LAK on r2SCAN geometries run on non-crystalline InGaZnO4 formed by cooling at 270 kelvin per picosecond, O atom (bonded to 4 In; 3.51 Å from the defect) at an O vacancy (charge 0; the missing O was bonded to 3 In and 1 Ga; nearest metals In at 1.5 Å, In at 2.1 Å, In at 2.4 Å, Ga at 2.8 Å and In at 3.7 Å) (remark: such values missed their lab check; a learned potential made the glass) finished: quadrupole coupling C_Q of ¹⁷O = -2.12 MHz